Crystal  Functional  Remark  Rate per path of hopping in the easiest direction (25 °C) [s⁻¹]  Rate per path of hopping in the easiest direction (100 °C) [s⁻¹]  Rate per path of hopping in the easiest direction (250 °C) [s⁻¹]  Rate per path of hopping in the easiest direction (400 °C) [s⁻¹]
single Ti adatom on uncoated TiC(100)  transition-state theory on RPBE with r2SCAN+rVV10's prefactor  the same calculation in r2SCAN+rVV10 missed its lab check on barriers  60000  2.6e+06  1.9e+08  2e+09
single Rh adatom on the Ru(0001) surface  transition-state theory on r2SCAN+rVV10  this method missed its lab check on barriers  640000  1.4e+07  5e+08  3.6e+09
single Ru adatom on 1 ML pseudomorphic Rh/Ir(111)  transition-state theory on r2SCAN+rVV10  not checked against measurements; the added element's arrangement is assumed  7.7e+08  3.7e+09  2.2e+10  6.1e+10
single Ru adatom on the Zn(0001) surface  transition-state theory on PBEsol  the same calculation in r2SCAN+rVV10 missed its lab check on barriers; the adatom is partly embedded, or the surface buckles under it; the prefactor is assumed, and may be tenfold off  0.17  110  200000  1.4e+07